{"compound": "fergusonite YNbO4", "space_group": "C2/c", "system": "Ba substituting for Nb, 1 in 4", "method": "TM", "total spin moment per cell [μB]": 3, "largest local magnetic moment (spin contribution) [μB]": 0.559}
{"compound": "KGeTaS5", "space_group": "P-1", "system": "Mo substituting for Ta, 1 in 6", "method": "r²SCAN+rVV10", "total spin moment per cell [μB]": 1, "largest local magnetic moment (spin contribution) [μB]": 0.612}
{"compound": "Zn₂SnSiN₄", "space_group": "Pmn2₁, No. 31", "system": "Bi_Si, 1 out of 4", "method": "PBEsol", "total spin moment per cell [μB]": 0.926, "largest local magnetic moment (spin contribution) [μB]": 0.156}
{"compound": "Cd3Zn2Se4Te", "space_group": "R3m", "system": "neutral Zn vacancy (next to 4 Se), 40-atom cell", "method": "vdW-DF2", "remark": "doubtful: the moment doesn't fit the electron count, so bands are partly filled on this k-mesh", "total spin moment per cell [μB]": 0.764, "largest local magnetic moment (spin contribution) [μB]": 0.148}
{"compound": "NaSrLaBr6", "space_group": "P3", "system": "neutral Br vacancy (next to 8 Br, 2 La, 1 Na and 1 Sr), 27-atom cell", "method": "r²SCAN", "total spin moment per cell [μB]": 1, "largest local magnetic moment (spin contribution) [μB]": 0.240}
{"compound": "Zr₃SiO₈", "space_group": "I4̄2m, No. 121", "system": "Va_Zr⁰ (4-fold site), 24-atom host supercell", "method": "optB86b-vdW", "total spin moment per cell [μB]": 4, "largest local magnetic moment (spin contribution) [μB]": 0.595}
{"compound": "SrCaMo₂O₈", "space_group": "I4̄m2, No. 119", "system": "Ta_Mo (site 1 of 2), 1 out of 8", "method": "PBEsol", "total spin moment per cell [μB]": 1, "largest local magnetic moment (spin contribution) [μB]": 0.190}
{"compound": "Ga5Al2As7", "space_group": "Imm2", "system": "neutral Al vacancy, 28-atom cell", "method": "r²SCAN+rVV10", "remark": "doubtful: the moment doesn't fit the electron count, so bands are partly filled on this k-mesh", "total spin moment per cell [μB]": 0.831, "largest local magnetic moment (spin contribution) [μB]": 0.188}
{"compound": "SrTiF₆", "space_group": "Fm3̄m, No. 225", "system": "In_Ti, 1 out of 4", "method": "r²SCAN", "total spin moment per cell [μB]": 0.997, "largest local magnetic moment (spin contribution) [μB]": 0.114}
{"compound": "Mg₂ZrO₄", "space_group": "C2/m, No. 12", "system": "Va_Zr⁰, 42-atom host supercell", "method": "r²SCAN", "total spin moment per cell [μB]": 4, "largest local magnetic moment (spin contribution) [μB]": 0.760}
{"compound": "KYSiS₄", "space_group": "P2₁, No. 4", "system": "Zr_Y, 1 out of 4", "method": "LDA", "total spin moment per cell [μB]": 0.999, "largest local magnetic moment (spin contribution) [μB]": 0.512}
{"compound": "CsAuNH₃", "space_group": "C2/c, No. 15", "system": "Ba_Cs, 1 out of 8", "method": "PBEsol", "remark": "doubtful", "total spin moment per cell [μB]": 0.250, "largest local magnetic moment (spin contribution) [μB]": 0.011}
{"compound": "zircon-type ScVO₄", "space_group": "I4₁/amd, No. 141", "system": "Se_V, 1 out of 6", "method": "DD-r²SCANH", "remark": "doubtful: the k-mesh, or the interpolation on it, may be too coarse", "total spin moment per cell [μB]": 0.500, "largest local magnetic moment (spin contribution) [μB]": 0.089}
{"compound": "CsKPdH₄", "space_group": "I4̄m2, No. 119", "system": "Sr_Cs, 1 out of 4", "method": "HSE06", "remark": "doubtful", "total spin moment per cell [μB]": 0.250, "largest local magnetic moment (spin contribution) [μB]": 0.014}
{"compound": "alpha-WO₃", "space_group": "P4/ncc, No. 130", "system": "Ir_W, 1 out of 8", "method": "PBEsol", "remark": "doubtful: the moment doesn't fit the electron count, so bands are partly filled on this k-mesh", "total spin moment per cell [μB]": 1.444, "largest local magnetic moment (spin contribution) [μB]": 0.473}
{"compound": "AgBiCr₂O₈", "space_group": "I4̄, No. 82", "system": "vanadium substituting for chromium (site 1 of 2), 1 out of 8", "method": "r²SCAN+rVV10", "total spin moment per cell [μB]": 1, "largest local magnetic moment (spin contribution) [μB]": 0.195}